First-principles data

NpAs (Fm-3m), Ge substituting for As, 1 in 16 | DFT (LDA) | mean density of states in a window of roughly ±0.4 eV centred on EF: 3.332 states/eV per atom | electron spin polarization in an energy window around EF: 89.41 % | M_tot per cell: 59.67 μ_B | largest atomic spin magnetic moment: 3.340 μ_B